Computed values

Q: What does PET-OMAD-S (machine-learned potential) give for ordered Ta0.25Nb0.75N [Cm, No. 8]?
A: The shear modulus (Hill average) is 189.8 GPa, the Young's modulus (Hill average) is 470.2 GPa, the highest zone-centre vibration of the computed cell is 584.6 cm⁻¹, the Poisson's ratio (Hill average) is 0.238, the longitudinal speed of sound in a polycrystal is 7.425 km/s and the transverse speed of sound in a polycrystal is 4.351 km/s.

Task: estimate the SevenNet-l3i5 (machine-learned potential) result for ZrCu2RbKTe4 [P2, No. 3].
Answer: shear modulus (Hill average) 8.64 GPa, Young's modulus (Hill average) 22.77 GPa, Poisson's ratio (Hill average) 0.319, longitudinal speed of sound in a polycrystal 2.591 km/s, transverse speed of sound in a polycrystal 1.337 km/s and elastic Debye temperature 139.6 K

Q: What does PET-OMAD-S (machine-learned potential) give for Sn2CGe [I-42d, No. 122]?
A: The shear modulus (Hill average) is 49.29 GPa, the Young's modulus (Hill average) is 122.7 GPa, the elastic constant C11 is 128.9 GPa, the elastic constant C12 is 56.19 GPa, the elastic constant C13 is 59.02 GPa and the elastic constant C33 is 114.8 GPa.

Task: estimate the DFT (PBEsol) result for CaRbCsF4 [I4mm, No. 107].
Answer: shear modulus (Hill average) 16.80 GPa, Young's modulus (Hill average) 43.86 GPa, elastic constant C11 79.63 GPa, elastic constant C12 15.70 GPa and elastic constant C13 20.47 GPa

Q: What does PET-OMat-S (machine-learned potential) give for PdCoSi4 [R-3m, No. 166]?
A: The shear modulus (Hill average) is 44.27 GPa, the Young's modulus (Hill average) is 120.1 GPa, the elastic constant C11 is 206.3 GPa, the elastic constant C12 is 114.9 GPa, the elastic constant C13 is 108.9 GPa and the elastic constant C33 is 184.5 GPa.

Task: estimate the DFT (PBEsol) result for AuNaTe [P63mc, No. 186].
Answer: shear modulus (Hill average) 14.02 GPa, Young's modulus (Hill average) 36.32 GPa, elastic constant C11 102.5 GPa, elastic constant C12 60.62 GPa, elastic constant C13 6.43 GPa and elastic constant C33 19.99 GPa

Task: estimate the PET-MAD-S 1.6 (machine-learned potential) result for Al2GaYN4 [P-42m, No. 111].
Answer: shear modulus (Hill average) 71.06 GPa, Young's modulus (Hill average) 187.4 GPa, elastic constant C11 230.4 GPa, elastic constant C12 139.6 GPa, elastic constant C13 141.7 GPa and elastic constant C33 241.7 GPa

Q: What does DFT (PBEsol) give for AlTlCu2Se3S [P1, No. 1]?
A: The shear modulus (Hill average) is 24.08 GPa, the Young's modulus (Hill average) is 64.46 GPa, the highest zone-centre vibration of the computed cell is 392.4 cm⁻¹, the energy of mixing from Cu2TlAlSe4 and Cu2TlAlS4 in the I-4 structure is 1.558 meV/atom, the Poisson's ratio (Hill average) is 0.338 and the longitudinal speed of sound in a polycrystal is 4.104 km/s.

Measurements on TiO2 (phase not stated) find a Young's modulus of 290 GPa (ceramic). Measurements on TiO2 (rutile, P42/mnm) find a shear modulus of 112.04 GPa (single crystal, 298 K, Hill average from single-crystal constants, ultrasonic pulse), a Poisson's ratio of 0.28, a longitudinal speed of sound of 9.21 km/s and a transverse speed of sound of 5.076 km/s (single crystal, 298 K, Hill average from single-crystal constants, Brillouin scattering).
Q: What does PET-OMAD-S (machine-learned potential) give for TiO2(B) [C2/m]?
A: The shear modulus (Hill average) is 61.58 GPa, the Young's modulus (Hill average) is 166.3 GPa, the energy relative to the anatase structure is 1.88 meV/atom, the Poisson's ratio (Hill average) is 0.351, the longitudinal speed of sound in a polycrystal is 8.450 km/s and the transverse speed of sound in a polycrystal is 4.053 km/s.

Q: What does Stillinger-Weber (force field) give for Hg3CdSSeTe2 [Cm, No. 8]?
A: The shear modulus (Hill average) is 18.46 GPa, the Young's modulus (Hill average) is 49.16 GPa, the Poisson's ratio (Hill average) is 0.332, the longitudinal speed of sound in a polycrystal is 3.128 km/s, the transverse speed of sound in a polycrystal is 1.570 km/s and the elastic Debye temperature is 168.8 K.

Task: estimate the DFT (PBEsol) result for Zn5CuIr2 [I4/mmm, No. 139].
Answer: shear modulus (Hill average) 67.98 GPa, Young's modulus (Hill average) 181.1 GPa, elastic constant C11 295.9 GPa, elastic constant C12 91.30 GPa, elastic constant C13 150.0 GPa and elastic constant C33 240.4 GPa

Q: What does vdW-DF2 give for AuSr2O2I [R-3m, No. 166]?
A: The shear modulus (Hill average) is 16.61 GPa, the Young's modulus (Hill average) is 44.27 GPa, the elastic constant C11 is 73.68 GPa, the elastic constant C12 is 35.29 GPa and the elastic constant C13 is 25.75 GPa.

Task: estimate the MACE-MPA-0 (machine-learned potential) result for Hf2BiNaO6 [R3, No. 146].
Answer: shear modulus (Hill average) 68.62 GPa, Young's modulus (Hill average) 172.9 GPa, elastic constant C11 231.6 GPa, elastic constant C12 93.24 GPa, elastic constant C13 68.01 GPa and elastic constant C33 175.4 GPa

Task: estimate the SevenNet-l3i5 (machine-learned potential) result for Ga3ScN3As [P3m1, No. 156].
Answer: shear modulus (Hill average) 30.10 GPa, Young's modulus (Hill average) 82.21 GPa, elastic constant C11 133.5 GPa, elastic constant C12 61.36 GPa, elastic constant C13 96.57 GPa and elastic constant C33 182.6 GPa

Task: estimate the MACE-MPA-0 (machine-learned potential) result for Nb4N4S3O [P1].
Answer: shear modulus (Hill average) 39.54 GPa, Young's modulus (Hill average) 105.0 GPa, highest zone-centre vibration of the computed cell 498.3 cm⁻¹, Poisson's ratio (Hill average) 0.328, longitudinal speed of sound in a polycrystal 5.448 km/s and transverse speed of sound in a polycrystal 2.755 km/s

Task: estimate the PET-OMat-S (machine-learned potential) result for SnAu2Ba2SbGe4 [Amm2, No. 38].
Answer: shear modulus (Hill average) 21.34 GPa, Young's modulus (Hill average) 56.66 GPa, Poisson's ratio (Hill average) 0.328, longitudinal speed of sound in a polycrystal 3.278 km/s, transverse speed of sound in a polycrystal 1.659 km/s and elastic Debye temperature 187.6 K

Measurements on BaTiO3 (P4mm) find a shear modulus of 37 GPa (298 K) and a Young's modulus of 110 GPa (ceramic, poled).
Task: estimate the DFT (PBEsol) result for rhombohedral BTO.
Answer: shear modulus (Hill average) 59.82 GPa, Young's modulus (Hill average) 154.6 GPa, elastic constant C11 267.4 GPa, elastic constant C12 79.47 GPa and elastic constant C13 43.41 GPa

Task: estimate the MACE-MPA-0 (machine-learned potential) result for Ni5Re [Cmmm, No. 65].
Answer: shear modulus (Hill average) 110.9 GPa, Young's modulus (Hill average) 286.8 GPa, Poisson's ratio (Hill average) 0.293, longitudinal speed of sound in a polycrystal 5.748 km/s, transverse speed of sound in a polycrystal 3.110 km/s and elastic Debye temperature 456.8 K

Q: What does PET-MAD-S 1.6+D3(BJ) (machine-learned potential) give for Ag2RbFrTeSe [C2/m, No. 12]?
A: The shear modulus (Hill average) is 14.02 GPa, the Young's modulus (Hill average) is 36.00 GPa, the highest zone-centre vibration of the computed cell is 160.5 cm⁻¹, the energy of mixing from FrRbAg2Te2 and FrRbAg2Se2 in the P-3m1 structure is 6.294 meV/atom, the Poisson's ratio (Hill average) is 0.284 and the longitudinal speed of sound in a polycrystal is 2.772 km/s.

Q: What does DFT (PBEsol) give for SnPb2O6 [C2/m]?
A: The shear modulus (Hill average) is 30.64 GPa, the Young's modulus (Hill average) is 82.17 GPa, the highest zone-centre vibration of the computed cell is 669.4 cm⁻¹, the energy of mixing from PbO2 and SnO2 in the C2/m structure is 3.833 meV/atom, the Poisson's ratio (Hill average) is 0.341 and the longitudinal speed of sound in a polycrystal is 3.928 km/s.

Task: estimate the PET-MAD-S 1.6 (machine-learned potential) result for AlGaCuHf [Pmmm, No. 47].
Answer: shear modulus (Hill average) 65.28 GPa, Young's modulus (Hill average) 163.8 GPa, Poisson's ratio (Hill average) 0.255, longitudinal speed of sound in a polycrystal 4.679 km/s, transverse speed of sound in a polycrystal 2.685 km/s and elastic Debye temperature 355.9 K

Task: estimate the DFT (PBEsol) result for lithium hexafluoroarsenate (LiAsF6) [R-3, No. 148].
Answer: shear modulus (Hill average) 16.22 GPa, Young's modulus (Hill average) 36.49 GPa, elastic constant C11 31.45 GPa, elastic constant C12 -1.96 GPa and elastic constant C13 12.31 GPa

Q: What does DFT (PBEsol) give for half-Heusler TiRhSb [F-43m]?
A: The shear modulus (Hill average) is 60.69 GPa, the Young's modulus (Hill average) is 161.3 GPa, the elastic constant C11 is 230.0 GPa, the elastic constant C12 is 121.1 GPa, the elastic constant C44 is 65.25 GPa and the Poisson's ratio (Hill average) is 0.329.

Task: estimate the DFT (PBEsol) result for Te5Se [P1, No. 1].
Answer: shear modulus (Hill average) 21.95 GPa, Young's modulus (Hill average) 54.39 GPa, highest zone-centre vibration of the computed cell 152.5 cm⁻¹, energy of mixing from Te and Se in the P3121 structure -1.944 meV/atom, Poisson's ratio (Hill average) 0.239 and longitudinal speed of sound in a polycrystal 3.142 km/s

Task: estimate the PET-OMAD-S (machine-learned potential) result for CuInGa4Te8 [P-42m].
Answer: shear modulus (Hill average) 19.29 GPa, Young's modulus (Hill average) 48.53 GPa, elastic constant C11 51.67 GPa, elastic constant C12 28.47 GPa, elastic constant C13 23.57 GPa and elastic constant C33 47.07 GPa

Q: What does PET-OMAD-S (machine-learned potential) give for In3HfY2 [P4/mmm, No. 123]?
A: The shear modulus (Hill average) is 38.61 GPa, the Young's modulus (Hill average) is 97.46 GPa, the elastic constant C11 is 104.7 GPa, the elastic constant C12 is 42.71 GPa, the elastic constant C13 is 50.78 GPa and the elastic constant C33 is 119.8 GPa.

Task: estimate the PET-OMAD-S (machine-learned potential) result for SnHf2Te3H6 [Cm, No. 8].
Answer: shear modulus (Hill average) 30.70 GPa, Young's modulus (Hill average) 79.91 GPa, Poisson's ratio (Hill average) 0.301, longitudinal speed of sound in a polycrystal 3.602 km/s, transverse speed of sound in a polycrystal 1.921 km/s and elastic Debye temperature 262.7 K

Q: What does PET-OMat-S (machine-learned potential) give for Pb3HgSe4 [P4/mmm]?
A: The shear modulus (Hill average) is 21.01 GPa, the Young's modulus (Hill average) is 54.75 GPa, the elastic constant C11 is 72.32 GPa, the elastic constant C12 is 42.86 GPa, the elastic constant C13 is 23.25 GPa and the elastic constant C33 is 93.62 GPa.

Q: What does DFT-LDA give for Sn2CdPbSe4 [P2/m, No. 10]?
A: The shear modulus (Hill average) is 28.51 GPa, the Young's modulus (Hill average) is 74.17 GPa, the Poisson's ratio (Hill average) is 0.301, the longitudinal speed of sound in a polycrystal is 3.724 km/s, the transverse speed of sound in a polycrystal is 1.988 km/s and the elastic Debye temperature is 225.8 K.

Q: What does MACE-MPA-0 (machine-learned potential) give for Mg2PdO4 [Cmmm]?
A: The shear modulus (Hill average) is 54.84 GPa, the Young's modulus (Hill average) is 139.8 GPa, the Poisson's ratio (Hill average) is 0.274, the longitudinal speed of sound in a polycrystal is 6.218 km/s, the transverse speed of sound in a polycrystal is 3.469 km/s and the elastic Debye temperature is 510.9 K.

Task: estimate the SevenNet-l3i5 (machine-learned potential) result for IrCaAs [P-6m2, No. 187].
Answer: shear modulus (Hill average) 18.66 GPa, Young's modulus (Hill average) 51.58 GPa, elastic constant C11 178.5 GPa, elastic constant C12 153.0 GPa, elastic constant C13 51.21 GPa and elastic constant C33 44.65 GPa

Task: estimate the MACE-MPA-0 (machine-learned potential) result for RuNa2O2Cl4 [I4/mmm, No. 139].
Answer: shear modulus (Hill average) 9.49 GPa, Young's modulus (Hill average) 24.59 GPa, elastic constant C11 64.00 GPa, elastic constant C12 15.64 GPa, elastic constant C13 13.06 GPa and elastic constant C33 15.16 GPa